First-principles data

HSE06+D3(BJ) gives C4H4TlI3N2 [P-1] a theoretical smallest direct gap of 2.969 eV and a hole mass (harmonic mean over directions) of 2.459 m_e. rev-vdW-DF2 predicts that triclinic As₇BiO₁₂ [P1] has an energy of formation of -1.27 eV/atom. DFT-PBEsol gives Ni5PdIn9 [P31m] a volume of 17.7 Å³/atom. DFT-r2SCAN gives orthorhombic Cd₂SeSn₂Te₃ [Cmmm] a theoretical band gap of 0.00 eV. rVV10 gives rhombohedral S₃SeW₂ [R3m] (-1.2% biaxial strain in the (0001) plane) a volume of 18.9 Å³/atom. DFT-r2SCAN gives orthorhombic CV₂W [Cmcm] a refractive index at 193 nm of 1.758. DFT (LDA) gives tetragonal N₃Ti₂Y [I4/mmm] (+2% biaxial strain in the (001) plane, other dimensions held) (remark: doubtful: the average over energy may be far from the value at the Fermi level itself, and can even change the other way) a density of states within about 0.2 eV of the Fermi level of 0.434 states/eV per atom. WC predicts that Cs2HgSe2 [C2/m] (+2.4% biaxial strain in the (001) plane, other dimensions held) has a hole mass (harmonic mean over directions) of 1.071 m_e and a mean in-plane stress, positive in tension of 0.774 GPa. rVV10 gives triclinic C₁₈H₁₆Cl₂N₄Pd [P1̄] (at 0.5 GPa) (remark: doubtful) a hole mass (harmonic mean over directions) of 5.061 m_e. DFT (LDA) predicts that BaAg2SiS3Se [Cmm2] has a theoretical smallest direct gap of 0.585 eV. DFT-HSE06 predicts that cubic FeRuSnZr [F4̄3m] has a theoretical band gap of 1.27 eV. Experimentally, YSi2 (I41/amd) has a = 4.04, c = 13.42 Å (alpha-ThSi2 type) and a density of 4.39 g/cm³ (tetragonal, theoretical density). DFT-r2SCAN predicts that ThSi2-type yttrium disilicide has a lattice constant a of 3.977 Å, a lattice constant c of 14.55 Å, a density of 4.187 g/cm³, a mean distance to the nearest neighbour of 2.582 Å, a shortest distance from Si to its first shell of neighbours of 2.345 Å and a longest distance from Si to its first shell of neighbours of 2.396 Å. DFT (LDA) predicts that tetragonal Al₂CrNi [P4/mmm] has a net moment of 0.50 μB/atom. DFT-PBEsol gives tetragonal CoRh₄Ti₅ [P4/mmm] an energy of formation of -0.68 eV/atom. DFT-r2SCAN gives trigonal Cr₆SiSn [P3̄] a lattice constant a of 6.528 Å and a lattice constant c of 8.039 Å. rev-vdW-DF2 predicts that trigonal AsBrTe [P3m1] has an energy of formation of -0.37 eV/atom. SevenNet-l3i5 (machine-learned potential) predicts that tetragonal As₂KORbSc₂ [I4mm] (remark: without LO-TO splitting) has a top optical phonon of 309 cm-1. SevenNet-0 (machine-learned potential) gives tetragonal Al₂MnV [P4/mmm] a bulk modulus of 121 GPa. DFT-HSE06 gives MgTaRu2 [Fm-3m] a density of states within about 0.2 eV of the Fermi level of 0.515 states/eV per atom and a mean Fermi velocity of 5.653 10⁵ m/s. DFT-r2SCAN gives cubic F₆NbV [Fm3̄m] (remark: not the ground state) a lattice constant a of 8.047 Å, a density of 3.286 g/cm³ and a mean distance to the nearest neighbour of 1.991 Å. rVV10 gives trigonal HfNbSe₃Te [P3m1] a density of 6.895 g/cm³, a mean distance to the nearest neighbour of 2.706 Å, a lattice constant a of 3.716 Å, a lattice constant c of 12.80 Å and a mean distance from the Nb site to its 6 nearest neighbours of 2.755 Å. r²SCAN+rVV10 gives tetragonal AlCuOSe [P4/nmm] a lattice constant a of 3.512 Å, a lattice constant c of 8.712 Å, a density of 5.734 g/cm³, a mean distance to the nearest neighbour of 2.208 Å, a shortest distance from Al to its first shell of neighbours of 1.930 Å and a longest distance from Al to its first shell of neighbours of 1.930 Å. DFT-HSE06 gives orthorhombic PbTa₅ [Cmmm] a density of states within about 0.2 eV of the Fermi level of 0.471 states/eV per atom, a shear modulus (Hill average) of 77.12 GPa, a Young's modulus (Hill average) of 204.0 GPa, a Poisson's ratio (Hill average) of 0.322, a longitudinal speed of sound in a polycrystal of 4.236 km/s and a transverse speed of sound in a polycrystal of 2.169 km/s. HSE06+D3(BJ) predicts that monoclinic C₁₆H₈F₂N₂Se₂ [P2₁/c] (remark: doubtful) has a theoretical smallest direct gap of 0.563 eV. PET-OMat-S (machine-learned potential) predicts that tetragonal AsGaPt₅ [P4/mmm] (+3% shear strain between [100] and [001]) has an energy relative to the unstrained cell of 2.864 meV/atom and a shear stress of 1.886 GPa. DFT-r2SCAN gives trigonal Ba₃FeMn₂O₉ [P3m1] (+1.5% biaxial strain in the (0001) plane, other dimensions held) a density of states within about 0.4 eV of the Fermi level of 0.466 states/eV per atom, a spin polarisation near the Fermi level of 31.35 %, a largest spin moment on one atom of 3.605 μB, an energy relative to the unstrained cell of 4.861 meV/atom and a mean in-plane stress, positive in tension of 4.441 GPa. TM gives WAs [Cmcm] a density of states within about 0.4 eV of the Fermi level of 0.551 states/eV per atom. DFT-r2SCAN predicts that tetragonal Pd₂Ta₅V [P4̄m2] has an energy of formation of -0.15 eV/atom. DFT-r2SCAN gives zircon-type ScPO4 [I41/amd] a theoretical smallest direct gap of 5.440 eV. DFT (LDA) predicts that tetragonal CoNi₃ [I4/mmm] has an energy of formation of 0.00 eV/atom. DFT-r2SCAN gives tetragonal Co₂InY₂ [P4/mbm] (remark: doubtful) a net moment of 0.35 μB/atom. DFT-PBEsol gives MgBe3Se4 [P-43m] (+3% biaxial strain in the (001) plane) a hole mass (harmonic mean over directions) of 0.437 m_e, an energy relative to the unstrained cell of 10.01 meV/atom and a mean in-plane stress, positive in tension of 2.744 GPa.